## Li2FeTe2 (P-4m2)
PBE results
remark: not the ground state
density: 4.183 g/cm³
mean distance to the nearest neighbour: 2.726 Å
lattice constant a: 4.402 Å
lattice constant c: 6.658 Å
mean distance from the Fe site to its 4 nearest neighbours: 2.703 Å